1. triclinic Sr4NiIn intermetallic in P-1: r2SCAN bulk modulus 21 GPa